Computed values

gas-phase protonolysis TS for W(NH$_{2}$)$_{3}$F$_{3}$ + NH$_{3}$ → W(NH$_{2}$)$_{4}$F$_{2}$ + HF, on the singlet potential energy surface
functional: ωB97X-D3(BJ)
magnitude of ν$_{imag}$: 423 cm^-1
net Hirshfeld charge on the first reactant moiety: -0.09 e

zinc-blende GaAs (F-43m), As on Ga's site next to B on Ga's site, charge 0, atom: As with 4 As at 2.53 to 2.67 Å, part of the defect
functional: PBEsol ΔSCF on r2SCAN geometries
remark: such values missed their lab check; one k-point can split like atoms by about 0.3 eV; less sure, as charge may have moved towards the hole
change in arsenic 3d binding energy from its perfect-crystal value: 0.71 eV

bare Rh(111), band of the skeletal bend at B bonded to two F and two Rh (mixed with the antisymmetric Rh-B stretch of B bonded to two F and two Rh; the lower in wavenumber of 2 such; one mode per cell) at the reacting site before the step F* + BF2* → BF3 (earlier: BF3 dissociates at its bond to F), 1.0 nm² cell
functional: r2SCAN+rVV10
relative weight of the specified vibration in the band: 64 %

amorphous InGaZnO_x (In/Ga/Zn molar ratio 1/1/2), Ga atom (neighbours O at 1.87, 1.91 and 1.91 Å; nearest metal Zn at 2.89 Å; 3.44 Å from the defect) with the most spin in its sphere at an O vacancy holding one H (charge 0; as H on metal; the missing O was bonded to 2 Ga and 1 Zn; nearest metals Ga at 1.5 Å, Zn at 2.0 Å, In at 3.0 Å, Zn at 3.2 Å and Zn at 3.3 Å)
functional: LAK on r2SCAN geometries
remark: not checked against measurements; a learned potential made the glass; the isotropic part lacks core polarization; this form is never the stable one in HSE06
isotropic hyperfine coupling a$_{iso}$ of gallium-69: 3501 MHz
⁶⁹Ga hyperfine tensor eigenvalue closest to zero: 3422 MHz
gallium-69 principal hyperfine parameter A of intermediate magnitude: 3422 MHz
⁶⁹Ga hyperfine coupling A$_{zz}$ (largest-magnitude principal value): 3658 MHz

interstitial oxygen just below the ruthenium (0001) surface, 9 O adatoms per cell (15.7 nm⁻²), the most weakly bound one moved to its preferred subsurface site no deeper than 2.15 Å while the rest remain adsorbed
functional: rev-vdW-DF2
remark: this method missed its lab check on pure metals
energy referenced to oxygen adsorbed on the surface: 2.30 eV

Ga-Zn-O in the amorphous phase (Ga:Zn at. ratio 1:2), Ga atom (bonded to 4 O; 3.33 Å from the defect) at interstitial H (charge -1; as a hydroxyl; nearest metals Zn at 2.4 Å, Zn at 2.6 Å, Zn at 2.6 Å, Zn at 2.6 Å and Zn at 2.7 Å)
functional: r²SCAN
remark: such values missed their lab check; a learned potential made the glass; metals trap two of the electrons, and in HSE06 such forms are almost never as stable as charge +1; includes a lasting rearrangement of the glass
gallium-71 quadrupolar coupling C_Q: 11.8 MHz
asymmetry η$_{Q}$ of the quadrupole coupling tensor: 0.58

reaction IrCp(CO)2* → IrCp(CO)* + CO* on Ir(111) precovered with 1.2 (Cp) per nm², 1.61 nm² of surface per periodic cell
functional: harmonic transition-state theory on r2SCAN+rVV10//rev-vdW-DF2
remark: the same calculation in rev-vdW-DF2 missed its lab check on clean surfaces' barriers; may be too fast, as any rise to the separated fragments isn't counted
log10 of the reactive sticking coefficient at 300 °C, neglecting site blocking by the layer: 0.0

the gas-phase addition MoO2(acac)2 + Si2H6 → MoO(SiH3O)(SiH3)(acac)2, acac: acetylacetonate
functional: ωB97X-D3(BJ)
remark: a species has a lower, rearranged form
silicon–silicon distance for the ruptured bond in the reaction product: 5.59 Å
product-state Si–Si bond order from Mayer analysis (bond broken in the reaction): 0.00
Mo–Si internuclear separation for the product's new bond: 2.53 Å
Mayer's bond order for the new molybdenum-silicon bond in the reaction product: 0.85
Si–O internuclear separation for the product's new bond: 1.61 Å
Mayer's bond order for the new silicon-oxygen bond in the reaction product: 1.20

HfZrO$_{4}$ (hafnium zirconate) (#7), vacancy–Ga defect pair (Va$_\text{O}$–Ga$_\text{Hf}$), O position, neighbour shell 2 Hf + 1 Zr averaging 2.11 Å, spin moment 0 μB at q = +1, 1 μB at q = 0, metastable at q = +1
functional: HSE
remark: one charge is never the lowest (negative U)
(1+/0) defect level above the top of the valence band: 4.11 eV
(1+/0) defect level below the bottom of the conduction band: 1.51 eV

the sublimation 1/2 Ti2(C7H17N2O)2(OiPr)6(s) → TiC16H38N2O4(g) (C7H17N2O has SMILES CN(C)CC([O-])CN(C)C), molecular crystal, space group C2/c, 4 formula units per primitive cell, hypothetical packing copied from the Zr analogue, an ordered model of a disordered crystal
functional: r2SCAN+rVV10//rev-vdW-DF2
remark: the same calculation in rev-vdW-DF2 missed its lab check on differences between like compounds; the molecule's bonding changes as it leaves the crystal
magnitude of the static lattice energy (vibrations neglected): 118.6 kJ/mol
subl. enthalpy (298 K, ΔE$_{static}$ − 2RT approximation): 113.7 kJ/mol

α-cristobalite SiO2(101) with 4.9 single silanols per nm², band of the Si-O stretch of OH bonded to Si (mixed with the motion of the slab's own bonds; bend of OH bonded to Si; the higher in wavenumber of 2 such; 6 modes per cell) at the reacting site before the step O-MoOCl3* + NH3 → O-MoOCl2(NH2)* + HCl (earlier: MoOCl4 binds at O-H and loses Cl as HCl), 1.6 nm² cell
functional: GGA-PBEsol
remark: such values missed their lab check in r2SCAN+rVV10
intensity-weighted average harmonic wavenumber: 957 cm^-1

NaCl-type MgO with 2 Hf on Mg sites and 2 vacant Mg sites in 16 formula units, stress-free C2/m structure, most stable ordering found, pseudocubic frame with a ≤ b ≤ c
functional: GGA-PBEsol
remark: the same calculation in PBEsol on the r2SCAN+rVV10 structure missed its lab check
optical dielectric constant along the a axis: 3.47
clamped-ion permittivity along the b axis: 3.45
clamped-ion dielectric constant in the c direction: 3.45

rutile SnO2 (P42/mnm), Fe on Sn's site, net spin 3 μB at charge +1 and 4 μB at charge 0
functional: HSE
remark: a lower electronic state was found; such barriers missed their lab check, and real ones can be far lower
Marcus barrier for conduction-band electron capture by the +1 charge state: 0.62 eV
E$_{b}$,p (classical, CC diagram, q = 0 before capture): 0.01 eV
Marcus barrier height for hole trapping at the defect with charge 0: 0.02 eV

Ga-Zn-O in the amorphous phase (Ga:Zn at. ratio 1:5), Zn atom (bonded to 4 O; 3.04 Å from the defect) at interstitial H (charge -1; as a hydroxyl; nearest metals Ga at 2.4 Å, Zn at 2.4 Å, Zn at 2.8 Å, Zn at 3.0 Å and Zn at 3.1 Å)
functional: LAK on r2SCAN geometries
remark: such values missed their lab check; a learned potential made the glass; metals trap two of the electrons, and in HSE06 such forms are almost never as stable as charge +1; includes a lasting rearrangement of the glass
C_Q(⁶⁷Zn): 20.6 MHz

cluster of 6 Rh atoms on the bare RuO$_{2}$(110) surface, lowest-energy structure found, unreacted with the surface
functional: RPBE
remark: the same calculation in r2SCAN+rVV10 missed its lab check; the intact adatom is only metastable; the slab's magnetism may be an artefact
energy gain per atom on clustering of isolated adatoms (positive if clustering is favourable): 1.13 eV
dissociation energy for loss of one atom as an isolated adatom: 0.58 eV

amorphous HfSiO$_{4}$ network, reaction Hf-O + H2S → Hf-SH + H-O of one molecule with one Hf-O bond, for one 2.07 Å bond chosen as representative, with 6 O around the Hf under attack and 1 Si plus 2 Hf around the leaving O, at 100° and 141° to the bond
functional: transition-state theory on r2SCAN+rVV10
remark: not checked against measurements; a learned potential made the glass; may be several orders of magnitude too high; the search is unsure in glasses with a metal; the attacked bond doesn't fully break; no tunnelling or back reaction
base-10 logarithm of the unimolecular rate constant in s⁻¹ for reaction of the pre-reactive complex at 25 °C: 3.7
log10 of the rate in s⁻¹, normalized per bond, at the equilibrium gas loading for 1 bar and 25 °C: -26.3

amorphous InGaZnO_x (In/Ga/Zn molar ratio 2/3/1), Ga atom (with a share of the trapped electrons; neighbours O at 1.90, 1.97, 1.97 and 2.00 Å; nearest metal Ga at 2.91 Å; 1.83 Å from the defect) at an O vacancy (charge 0; the missing O was bonded to 1 In and 2 Ga; nearest metals In at 1.6 Å, Ga at 1.8 Å, Ga at 2.1 Å, In at 2.9 Å and In at 3.6 Å)
functional: r²SCAN
remark: a learned potential made the glass
n$_{s}$(defect) − n$_{s}$(no defect) within the same atom's sphere: 0.05

gas-phase protonolysis TS for SiHI$_{2}$OCH$_{3}$ + CH$_{3}$OH → SiI$_{2}$(OCH$_{3}$)$_{2}$ + H$_{2}$, on the singlet potential energy surface
functional: ωB97X-D3(BJ)
interatomic distance R(Si-H) of the cleaving bond: 1.70 Å
order of the breaking silicon-hydrogen bond from Mayer analysis: 0.54
interatomic distance R(H-O) of the cleaving bond: 1.16 Å
order of the breaking hydrogen-oxygen bond from Mayer analysis: 0.45
r(Si–O) for the bond being formed: 1.77 Å
Mayer bond order of the developing silicon–oxygen bond: 0.83

In-Ga-O in the amorphous phase (In:Ga at. ratio 1:2), O atom (neighbours Ga at 1.78 Å (which has 3 O), Ga at 1.88 Å (5 O), Ga at 2.01 Å (5 O); 2.45 Å from the defect) at an O vacancy holding one H (charge +1; as H on metal; the missing O was bonded to 2 Ga; nearest metals Ga at 1.8 Å, Ga at 2.0 Å, Ga at 2.7 Å, In at 3.3 Å and In at 3.6 Å)
functional: HSE06 ΔSCF on r2SCAN geometries
remark: not checked against measurements; a learned potential made the glass; without the cell's charged background, about 0.2 eV higher per unit of positive charge
O 1s binding energy relative to the average for oxygen in the defect-free film: 0.22 eV

zincblende zinc monosulfide (#216), Pt atom occupying a Zn lattice site (Pt$_\text{Zn}$)
functional: HSE
zero-phonon line (ZPL) for hole capture at q = -1: 1.95 eV
relaxation energy for hole capture in charge state -1: 0.71 eV
avg. phonon energy (h⁺ capture at q = -1): 18 meV
lower bound on the HR factor for hole capture at charge -1: 39.0
classical activation barrier to radiationless hole capture at a centre of charge -1: 0.54 eV
peak emission energy E$_{em}$ for hole capture at charge -1 (if radiative): 1.24 eV

the reaction Ta(NH2)Br5* → TaBr5* + NH2* on N-terminated ε-TaN(10-11)
functional: harmonic transition-state theory on RPBE//rev-vdW-DF2
remark: the path may rise further; only an estimate, as no saddle converged; a reactant or product has no intact minimum; further bonds break past the saddle
base-10 logarithm of the forward reaction rate constant in s⁻¹ at 200 °C: 5.6
base-10 logarithm of the forward reaction rate constant in s⁻¹ at 300 °C: 6.7
base-10 logarithm of the forward reaction rate constant in s⁻¹ at 400 °C: 7.5

ferroelectric orthorhombic hafnium(IV) oxide, vacancy–Si defect pair (Va$_\text{O}$–Si$_\text{Hf}$), charge -3, spin 1/2, on the O site with 3 Hf at a mean 2.10 Å, about C1 symmetry, nucleus: O with 4 Hf at 2.14 to 2.23 Å, 3.47 Å from the atom with the most spin
functional: PBEsol on HSE06 geometries
remark: the electron may be partly the host's own
isotropic part of the ¹⁷O hyperfine tensor: -11.3 MHz
axial component of the ¹⁷O hyperfine tensor, (A∥ − A$_{iso}$)/2: -5.06 MHz
C$_{Q}$(¹⁷O): 1.21 MHz
net spin within the atom's Voronoi cell: 0.060 electrons

Al$_{2}$SiO$_{5}$-covered GaN(0001), N atom (bonded to 1 Si at 1.78 Å and 3 Ga at 2.00 to 2.01 Å; bonded to the added Si; 1.5 Å into the GaN from the interface at the Ga face (0001) of GaN) at a Ga dangling bond (backed by three N) with Si in place of the Ga (charge +1; spin moment 1 μB; 1.0 Å into the GaN from the interface at the Ga face (0001) of GaN) in a stack
functional: PBEsol ΔSCF on HSE06 geometries
remark: atoms' shifts narrowly missed their lab check; one small model of the interface; the mean of any spin-split line
XPS binding-energy shift of N 1s from the same atom's defect-free value: 0.94 eV

CH$_{3}$CH(CH$_{3}$)NCHCNC(CH$_{3}$)CH$_{3}$ on the mixed cobalt/silicon-terminated CoSi$_{2}$ (110) surface
functional: RPBE//rev-vdW-DF2
remark: the same calculation in rev-vdW-DF2 missed its lab check
ΔE$_{f}$ (vs. CH$_{4}$(g), NH$_{3}$(g), H$_{2}$(g)): 9.86 eV